Calculated properties

Crystal & System & Method & Remark & Optical (vertical) transition level ε_opt(+1→+2) with respect to the valence band maximum of amorphous In3GaZn2O8 [eV] & E(q = +2, geometry of q = +1) − E(q = +2, relaxed geometry) [eV] & Total mass-weighted displacement, +2/+1 [amu^½ Å] \\
\hline
interstitial Cu near the a-HfO2/a-In3GaZn2O8 interface & 0.5 Å into the amorphous In3GaZn2O8 from interface 2, bonded to 4 O + 1 Zn at charge +3, bonded to 2 O + 1 Zn at charge +1 & hybrid DFT (HSE06) & one site in one model; one charge is only metastable; the glass itself may hold the carrier; includes a wider rearrangement of the stack; includes rebonding & 0.78 & 1.50 & 21.6 \\